When HF on clean AlN(10-10) (coverage 1.08 per nm², reacted: split into F (on Al) and H (on N), 1 F-H bond opened) is calculated with r2SCAN+rVV10, the dispersion component of the adsorption energy from the nonlocal correlation functional is -0.07 eV.
When XeF2 adsorbed on bare C54-TiSi2(001) (coverage 0.64 per nm², reacted: split into Xe (on Ti) and 2 × F (on Ti), 2 Xe-F bonds opened) is calculated with r2SCAN+rVV10 (remark: the thin slab distorts; the surface is metastable, as it has a lower form), the dispersion component of the adsorption energy from the nonlocal correlation functional is -0.17 eV.
We ran r2SCAN+rVV10 on atomic H adsorbed on hydroxylated bixbyite In2O3(111), with 3.4 bridging OH per nm² (surface concentration 0.56E14 cm-2) (remark: a self-trapped state could be lower; the gap nearly closes, so it's sensitive to the cell and method) and found that its dispersion component of the adsorption energy from the nonlocal correlation functional is -0.04 eV, its change in zero-point vibrational energy on adsorption is 0.31 eV and its highest-frequency harmonic mode of the adsorbate is 3640 cm⁻¹.
When SOCl2 on an otherwise clean Co(0001) surface (coverage 1.19 per nm², reacted: split into S (on Co), O (on Co) and 2 × Cl (on Co), 1 S-O and 2 S-Cl bonds opened) is calculated with r2SCAN+rVV10, the dispersion component of the adsorption energy from the nonlocal correlation functional is -0.60 eV.
We ran r2SCAN+rVV10 on SiH2I2 on clean Ge(100)-p(2×2) with buckled dimers (coverage 0.78 per nm², reacted: split into SiH2I (on Ge) and I (on Ge), 1 I-Si bond opened) and found that its dispersion component of the adsorption energy from the nonlocal correlation functional is -0.40 eV.
When OH adsorbed on 4H-SiC(0001), with one OH on each top Si atom (molecularly adsorbed at 1.02 per nm²) is calculated with r2SCAN+rVV10 (remark: a self-trapped state could be lower; the gap nearly closes, so it's sensitive to the cell and method; an idealized termination; at best metastable, as a reacted form is lower in r2SCAN+rVV10), the dispersion component of the adsorption energy from the nonlocal correlation functional is -0.09 eV, the change in zero-point vibrational energy on adsorption is 0.15 eV and the highest-frequency harmonic mode of the adsorbate is 3882 cm⁻¹.
We ran r2SCAN+rVV10 on atomic H adsorbed on fluorinated wurtzite ZnO(10-10), with 11.9 F per nm² (surface concentration 0.75E14 cm-2) (remark: a self-trapped state could be lower; the gap nearly closes, so it's sensitive to the cell and method; the surface is metastable, as it has a lower form; a bond of the surface opens) and found that its dispersion component of the adsorption energy from the nonlocal correlation functional is -0.06 eV, its change in zero-point vibrational energy on adsorption is 0.32 eV and its highest-frequency harmonic mode of the adsorbate is 3639 cm⁻¹.
We ran r2SCAN+rVV10 on TiN(111) with 1 ML NH on the next N sites and adsorbed F2 (coverage 1.08 per nm², reacted: split into 2 × F (on Ti), 1 F-F bond opened) (remark: an idealized termination) and found that its dispersion component of the adsorption energy from the nonlocal correlation functional is 0.01 eV.
We ran r2SCAN+rVV10 on SiH3 adsorbed at the bare (101) facet of anatase-phase TiO2 (molecularly adsorbed at 0.86 per nm²) (remark: a self-trapped state could be lower; the gap nearly closes, so it's sensitive to the cell and method) and found that its dispersion component of the adsorption energy from the nonlocal correlation functional is -0.18 eV, its change in zero-point vibrational energy on adsorption is 0.15 eV and its highest-frequency harmonic mode of the adsorbate is 2235 cm⁻¹.
When SiH4 on clean RuAl(110) (coverage 1.00 per nm², reacted: split into SiH2 (on Ru) and 2 × H (on Ru), 2 Si-H bonds opened) is calculated with r2SCAN+rVV10, the dispersion component of the adsorption energy from the nonlocal correlation functional is -0.26 eV.
We ran r2SCAN+rVV10 on atomic H adsorbed on GaN(0001), with OH on three in four of the top Ga atoms and H2O on the rest (surface concentration 0.95E14 cm-2) (remark: a self-trapped state could be lower; the gap nearly closes, so it's sensitive to the cell and method; distant slab atoms move, so it may depend on the cell's size; the slab has an unscreened polarization field; the surface is metastable, as it has a lower form) and found that its dispersion component of the adsorption energy from the nonlocal correlation functional is -0.06 eV, its change in zero-point vibrational energy on adsorption is 0.31 eV and its highest-frequency harmonic mode of the adsorbate is 2593 cm⁻¹.
We ran r2SCAN+rVV10 on HF adsorbed on bare tetragonal SrTiO3(001) with SrO termination (coverage 0.83 per nm², reacted: split into F (on Sr) and H (on O), 1 F-H bond opened) (remark: the real surface's reconstruction is left out) and found that its dispersion component of the adsorption energy from the nonlocal correlation functional is -0.06 eV.